Calculated properties

| Compound | Space group | System | Method | Remark | Transverse orbital magnetoresistance Δρ/ρ (averaged over three axes, with field times mean free path at 100 T nm) [%] | Transverse orbital magnetoresistance Δρ/ρ (averaged over three axes, with field times mean free path at 1000 T nm) [%] | Longitudinal orbital magnetoresistance Δρ/ρ (averaged over three axes, with field times mean free path at 100 T nm) [%] | Longitudinal orbital magnetoresistance Δρ/ρ (averaged over three axes, with field times mean free path at 1000 T nm) [%] |
|---|---|---|---|---|---|---|---|---|
| BaPtAs$_2$ | Cmcm, orthorhombic | after r2SCAN structural relaxation, unit cell with c < a < b | HSE06 + Boltzmann transport with a constant mean free path | not checked against measurements | 2.5 | 62 | 1.4 | 26 |
| orthorhombic PtSi | Pnma | r2SCAN structure, axes b < a < c | LAK + Boltzmann transport with a constant mean free path | not checked against measurements; the lattice has imaginary phonons at 295 K in one or more functionals | 1.4 | 33 | 0.50 | 10 |
| LiSr$_2$Ge$_3$ | Fmmm, orthorhombic | r2SCAN-optimized geometry with lattice parameters a < b < c | r2SCAN + Boltzmann transport with a constant mean free path | not checked against measurements | 1.1 | 44 | 0.26 | 3.5 |
| SrCu$_4$As$_2$ | R$\bar{3}$m, rhombohedral | cell and coordinates from the r²SCAN meta-GGA | LAK + Boltzmann transport with a constant mean free path | not checked against measurements | 0.94 | 41 | 0.53 | 19 |
| YRh$_2$Si$_2$ | I4/mmm, tetragonal | cell and coordinates from the r²SCAN meta-GGA | r2SCAN + Boltzmann transport with a constant mean free path | not checked against measurements | 0.90 | 21 | 0.42 | 12 |
| La$_3$TlC | Pm$\bar{3}$m, cubic | cell and coordinates from the r²SCAN meta-GGA | r2SCAN+SOC + Boltzmann transport with a constant mean free path | not checked against measurements | 3.8 | 80 | 1.6 | 16 |
| ReAl12 | Im-3 | r2SCAN structure | HSE06 + Boltzmann transport with a constant mean free path | not checked against measurements | 1.9 | 31 | 1.2 | 31 |
| SrNi$_5$P$_3$ | Cmcm, orthorhombic | r2SCAN cell and atomic positions, with b > c > a | r2SCAN + Boltzmann transport with a constant mean free path | not checked against measurements | 2.5 | 61 | 1.2 | 17 |
| Hf2Ga3 | Fdd2 | r2SCAN structure, axes c < a < b | r2SCAN+SOC + Boltzmann transport with a constant mean free path | not checked against measurements | 1.3 | 36 | 0.48 | 14 |
| Ti$_3$B$_4$ | Immm, orthorhombic | r2SCAN-optimized geometry with lattice parameters a < b < c | LAK + Boltzmann transport with a constant mean free path | not checked against measurements | 1.4 | 35 | 0.45 | 11 |
| Li2CdGe | Fm-3m | r2SCAN structure | r2SCAN + Boltzmann transport with a constant mean free path | not checked against measurements; the lattice has imaginary phonons at 295 K in one or more functionals | 1.6 | 37 | 1.2 | 15 |
| Pt$_2$B | P6$_3$/mmc, hexagonal | cell and coordinates from the r²SCAN meta-GGA | r2SCAN+SOC + Boltzmann transport with a constant mean free path | not checked against measurements; the lattice has imaginary phonons at 295 K in one or more functionals | 0.86 | 29 | 0.31 | 7.3 |
| HfNi4As2 | P42/mnm | r2SCAN structure | r2SCAN + Boltzmann transport with a constant mean free path | not checked against measurements | 1.7 | 42 | 0.87 | 15 |
| PdGa | P2$_1$3, cubic | cell and coordinates from the r²SCAN meta-GGA | LAK + Boltzmann transport with a constant mean free path | not checked against measurements | 1.7 | 63 | 0.69 | 16 |
| L12 Pt$_3$Zn | - | cell and coordinates from the r²SCAN meta-GGA | r2SCAN+SOC + Boltzmann transport with a constant mean free path | not checked against measurements | 0.86 | 39 | 0.38 | 13 |
| Cu3Au-type Ni$_3$Sn | - | cell and coordinates from the r²SCAN meta-GGA | LAK + Boltzmann transport with a constant mean free path | not checked against measurements | 0.91 | 34 | 0.17 | 2.5 |
| D019 ZrNi$_3$ | P6$_3$/mmc, hexagonal | cell and coordinates from the r²SCAN meta-GGA | PBEsol + Boltzmann transport with a constant mean free path | not checked against measurements | 1.6 | 50 | 0.59 | 13 |
| LiGe | I4$_1$/a, tetragonal | cell and coordinates from the r²SCAN meta-GGA | r2SCAN + Boltzmann transport with a constant mean free path | not checked against measurements; its Fermi surface is small, so slight doping could change this greatly | 3.4 | 160 | 1.3 | 22 |
| La2B3Cl | P-6m2 | r2SCAN structure | HSE06 + Boltzmann transport with a constant mean free path | not checked against measurements | 1.5 | 56 | 0.61 | 16 |
| hexagonal hafnium diboride | - | cell and coordinates from the r²SCAN meta-GGA | HSE06 + Boltzmann transport with a constant mean free path | not checked against measurements | 1.7 | 72 | 1.4 | 42 |
| CaIr$_2$Ge$_2$ | I4/mmm, tetragonal | cell and coordinates from the r²SCAN meta-GGA | HSE06 + Boltzmann transport with a constant mean free path | not checked against measurements | 0.42 | 15 | 0.16 | 7.3 |
| NiSb3 | Im-3 | r2SCAN structure | r2SCAN + Boltzmann transport with a constant mean free path | not checked against measurements | 3.7 | 49 | 1.4 | 16 |
| CuPtAsS2 | Cmc21 | r2SCAN structure, axes a < c < b | r2SCAN + Boltzmann transport with a constant mean free path | not checked against measurements; its Fermi surface is small, so slight doping could change this greatly; it has a gap, or nearly one, in some functional, so may be no metal | 3.1 | 220 | 0.053 | 0.62 |
| ZrNi$_4$P$_2$ | P4$_2$/mnm, tetragonal | cell and coordinates from the r²SCAN meta-GGA | r2SCAN+SOC + Boltzmann transport with a constant mean free path | not checked against measurements | 2.5 | 58 | 0.58 | 11 |
| Sc$_3$RuC$_4$ | C2/m, monoclinic | relaxed using the r2SCAN functional, b the shortest axis and a the longest | HSE06 + Boltzmann transport with a constant mean free path | not checked against measurements | 2.3 | 61 | 1.0 | 17 |
| CaZn$_2$ | P6$_3$/mmc, hexagonal | cell and coordinates from the r²SCAN meta-GGA | LAK + Boltzmann transport with a constant mean free path | not checked against measurements | 2.4 | 54 | 1.0 | 15 |
| LuNiC2 | Amm2 | r2SCAN structure, axes a < b < c | r2SCAN+SOC + Boltzmann transport with a constant mean free path | not checked against measurements; the lattice has imaginary phonons at 295 K in one or more functionals | 0.44 | 20 | 0.19 | 11 |
| NiPdAs | P$\bar{6}$2m, hexagonal | cell and coordinates from the r²SCAN meta-GGA | r2SCAN + Boltzmann transport with a constant mean free path | not checked against measurements | 2.2 | 50 | 0.95 | 18 |
| LiPt$_3$B | P$\bar{6}$2m, hexagonal | cell and coordinates from the r²SCAN meta-GGA | r2SCAN+SOC + Boltzmann transport with a constant mean free path | not checked against measurements | 3.0 | 67 | 1.6 | 30 |
| PtSbSe | P2$_1$3, cubic | cell and coordinates from the r²SCAN meta-GGA | r2SCAN+SOC + Boltzmann transport with a constant mean free path | not checked against measurements | 2.0 | 51 | 0.70 | 15 |
| SrAu$_3$Al$_2$ | Pnma, orthorhombic | relaxed using the r2SCAN functional, b the shortest axis and a the longest | r2SCAN+SOC + Boltzmann transport with a constant mean free path | not checked against measurements | 5.5 | 120 | 2.0 | 31 |
| SrSn$_4$ | Cmcm, orthorhombic | r2SCAN cell and atomic positions, with b > c > a | HSE06 + Boltzmann transport with a constant mean free path | not checked against measurements | 6.4 | 130 | 3.0 | 45 |